We ran DFT (r2SCAN) on the (311) facet of body-centered cubic gold (3.4 Å film) and found that its density of states within about 0.2 eV of the Fermi level is 0.366 states/eV per atom. We ran DFT (r2SCAN) on a film, in (001) orientation, of ZrAgAl (about 11 Å thick (on the ordered crystal's own axes)) and found that its density of states within about 0.2 eV of the Fermi level is 0.626 states/eV per atom. When the (100) surface of SrIr2Si2 (I4/mmm) (16.4 Å film) is calculated with DFT (LDA), the density of states within about 0.2 eV of the Fermi level is 0.461 states/eV per atom. When the (100) facet of CsVSe2 (C2/c, #15) (10.5 Å film) is calculated with vdW-DF-cx, the density of states within about 0.2 eV of the Fermi level is 0.682 states/eV per atom, the spin polarisation near the Fermi level is 47.05 % and the largest spin moment on one atom is 2.173 μB. We ran r2SCAN+SOC on the (100) facet of CaMnFeGe2 (I-4m2, #119) (3.9 Å film) and found that its density of states within about 0.2 eV of the Fermi level is 0.500 states/eV per atom, its largest spin moment on one atom is 3.456 μB and its largest orbital moment on one atom, in size is 0.038 μB. We ran DFT (r2SCAN) on the (311) facet of fcc iridium (3.5 Å film) and found that its density of states within about 0.2 eV of the Fermi level is 1.496 states/eV per atom. We ran DFT (PBEsol) on Nb2MoNi (P4/mmm) and found that its density of states within about 0.2 eV of the Fermi level is 0.964 states/eV per atom, its mean Fermi velocity is 3.198 10⁵ m/s, its shear modulus (Hill average) is 63.26 GPa, its Young's modulus (Hill average) is 172.9 GPa, its elastic constant C11 is 343.1 GPa and its elastic constant C12 is 175.0 GPa. When the (010) facet of ScHf2Zr3N6 (C2/m, #12) (9.6 Å film) is calculated with r2SCAN+SOC, the density of states within about 0.2 eV of the Fermi level is 0.406 states/eV per atom. When the (10-10) facet of ScNiAl (P-62m, #189) (17.7 Å film) is calculated with DFT (LDA), the density of states within about 0.2 eV of the Fermi level is 0.855 states/eV per atom. When a film, in (110) orientation, of Ir2Co (about 9 Å thick ({100} on the underlying cubic axes)) is calculated with rev-vdW-DF2, the density of states within about 0.2 eV of the Fermi level is 1.349 states/eV per atom, the spin polarisation near the Fermi level is -15.25 % and the largest spin moment on one atom is 1.106 μB. When WMoIrAg (Pmma, #51) is calculated with DFT (r2SCAN), the density of states within about 0.2 eV of the Fermi level is 0.548 states/eV per atom. When the (100) facet of CaMgGa2Al (I-4m2, #119) (4.2 Å film) is calculated with DFT (PBEsol), the density of states within about 0.2 eV of the Fermi level is 0.464 states/eV per atom. When the (101) surface of La2SbO2 (I4/mmm) (11.5 Å film) is calculated with hybrid DFT (HSE06), the density of states within about 0.2 eV of the Fermi level is 0.083 states/eV per atom. We ran r2SCAN+D3(BJ) on the (110) surface of MgScCu2 (Fm-3m) (8.9 Å film) and found that its density of states within about 0.2 eV of the Fermi level is 0.687 states/eV per atom. When the (100) facet of Lu2Ni2In (P4/mbm, #127) (3.6 Å film) is calculated with HISS+SOC, the density of states within about 0.2 eV of the Fermi level is 0.489 states/eV per atom. When the (110) facet of Ti3NbFe2 (P4/mmm, #123) (10.4 Å film) is calculated with hybrid DFT (HSE06), the density of states within about 0.2 eV of the Fermi level is 0.488 states/eV per atom.